First-principles data

compound & space group & method & mean plasma energy ħω_p [eV] \\
\hline
TaMo3 & Fm-3m & r2SCAN, from the Fermi surface & 7.25 \\
Ti3Sn & Cmcm & r2SCAN, from the Fermi surface & 1.58 \\
Ca$_4$GaSi$_3$ & Pmm2 & r2SCAN, from the Fermi surface & 2.46 \\
Au$_4$HgIn$_3$ & Pmm2 & r2SCAN+rVV10, from the Fermi surface & 6.75 \\
BaTaS$_3$ & P6$_3$/mmc & r2SCAN, from the Fermi surface & 2.48 \\
Hf$_2$CoAl$_8$ & P4/mmm & r2SCAN, from the Fermi surface & 4.46 \\
Y$_4$PtZn & F$\bar{4}$3m & r2SCAN, from the Fermi surface & 1.51 \\
Na$_2$In$_3$Ge & P3m1 & r2SCAN, from the Fermi surface & 3.49 \\
NiPdTe & Pnma & r2SCAN+rVV10, from the Fermi surface & 3.58 \\
Y$_2$TiAl$_3$ & R$\bar{3}$m & r2SCAN, from the Fermi surface & 1.55 \\
Y$_6$MgRh$_2$ & Immm & r2SCAN, from the Fermi surface & 1.57 \\
Ba3Ta4O12 & Im-3m & r2SCAN, from the Fermi surface & 3.67 \\
WSi & P4/nmm & r2SCAN, from the Fermi surface & 3.43 \\
AlB2-type yttrium disilicide & - & r2SCAN, from the Fermi surface & 7.12 \\
Ta$_6$Mo & C2/m & r2SCAN, from the Fermi surface & 6.35 \\
Na$_2$Ba$_2$In & I4/mmm & r2SCAN, from the Fermi surface & 3.38 \\
Zr$_5$Se$_4$ & I4/m & r2SCAN, from the Fermi surface & 2.43 \\
alpha-Sr$_2$VO$_4$ & I4/mmm & r2SCAN, from the Fermi surface & 2.23 \\
Ca$_3$RhC$_4$ & C2/m & r2SCAN, from the Fermi surface & 2.47 \\
ZnAl3 & Pm-3m & r2SCAN, from the Fermi surface & 12.17 \\
Ti5In4Al & P4/mmm & r2SCAN, from the Fermi surface & 2.84 \\
CaPdCd2 & Pnma & r2SCAN, from the Fermi surface & 4.18 \\
TcRu3 & P63/mmc & r2SCAN, from the Fermi surface & 6.37 \\
ScHfSb & I4/mmm & r2SCAN, from the Fermi surface & 3.45 \\
PdPtTe & P4/nmm & r2SCAN+rVV10, from the Fermi surface & 4.45 \\
Rh$_4$Zn$_3$Sb & Im$\bar{3}$m & r2SCAN, from the Fermi surface & 4.17 \\
LiSb$_4$Te$_7$ & P$\bar{3}$m1 & r2SCAN+rVV10, from the Fermi surface & 1.70 \\
HfTeSe & P3m1 & r2SCAN+rVV10, from the Fermi surface & 0.30 \\
Ba$_3$Sn$_2$ & I4/mmm & r2SCAN+rVV10, from the Fermi surface & 3.50 \\
Y$_5$Sb$_4$Te & Immm & r2SCAN+rVV10, from the Fermi surface & 3.09 \\
Ti$_2$NbPd & Fm$\bar{3}$m & r2SCAN, from the Fermi surface & 4.41 \\
YZnSn & P6$_3$/mmc & r2SCAN+rVV10, from the Fermi surface & 4.41 \\